Simulation summary

AuSb2 [Pa-3] | PBEsol+SOC | room-temperature resistivity: 24.0 uOhm cm
AgMgF<sub>3</sub> [R-3c, no. 167], p-type conduction | r2SCAN+SOC (remark: The holes are so heavy that they may hop rather than move in bands, which the calculation assumes) | (S²σ/τ)_max at T = 300 K: 24 ×10¹⁰ W/(m K² s) | (S²σ/τ)_max at T = 600 K: 24 ×10¹⁰ W/(m K² s) | (S²σ/τ)_max at T = 900 K: 22 ×10¹⁰ W/(m K² s)
CuInTiS<sub>4</sub> [Imma, no. 74] | HSE06+SOC | thermopower S (undoped, c direction, 300 K): 178 μV K⁻¹ | thermopower S (undoped, c direction, 600 K): 202 μV K⁻¹ | thermopower S (undoped, c direction, 900 K): 207 μV K⁻¹
Zn<sub>2</sub>BeO<sub>3</sub> [Imm2, no. 44] | r2SCAN | upper limit of the energy barrier to polarisation reversal: 428 meV per atom | excess energy of the non-polar reference phase over the polar crystal: 333 meV per atom